compound & space group & case & method & average nearest-neighbour interatomic distance [Å] & min. S–1NN distance [Å] & d_max from S to its first coordination shell [Å] \\
\hline
ordered InTe₀.₃₇₅Se₀.₃₇₅S₀.₂₅ & P3m1, no. 156 & +3% shear deformation between [1-100] and [0001] & PBE+D3(BJ) & 2.701 & 2.589 & 2.595 \\